crystal & space group & functional & remark & excess enthalpy over a mechanical mixture of Pa3̄ PdSe₂ and Pa3̄ PdS₂ [meV atom⁻¹] \\
\hline
PdSeS & P213 & WC & doubtful: it includes the strain energy of another functional's geometry & 24.29 \\